Cd2MnI5Cl (space group No. 8) / r²SCAN+rVV10 / magnetization M 0.56 Bohr magnetons per atom
xenotime-type gadolinium arsenate, +1.12% shear, axes [110] and [001] / r²SCAN / magnetization M 1.17 Bohr magnetons per atom
YTiCu2 (space group No. 123) / vdW-DF-cx / magnetization M 0.17 Bohr magnetons per atom
Cd2MnI6 (space group P-31m), on the lattice of Ca2MnI6 / HLE17 / magnetization M 0.56 Bohr magnetons per atom
MnCoP4 (space group P2/m) / PBEsol+SOC / magnetization M 0.12 Bohr magnetons per atom
rhombohedral lanthanum ferrite / N12 / magnetization M 0.48 Bohr magnetons per atom [measured: LaFeO3 (orthorhombic perovskite, Pnma): saturation moment per atom 0.0088 μB (single crystal, in a saturating field, weak ferromagnetic moment of canted antiferromagnet, bulk)]
Ca2Au2CoNiP4 (space group No. 21) / r²SCAN+rVV10 / magnetization M 0.15 Bohr magnetons per atom
Cr6PdPtN2 (space group No. 225), +2.25% shear, axes [001] and [110] / HSE12s / magnetization M 2.22 Bohr magnetons per atom
FeCo2NiB2 (space group Fmm2) / HSE06 / magnetization M 1.15 Bohr magnetons per atom
Mn2RhB2 (space group No. 65), +3% shear, axes [010] and [001] / r²SCAN-L / magnetization M 1.22 Bohr magnetons per atom
RhCu2 (space group Fd-3m) / AM05 / magnetization M 0.17 Bohr magnetons per atom
DyNi2O6 (space group No. 162) / PBEsol+U / magnetization M 0.67 Bohr magnetons per atom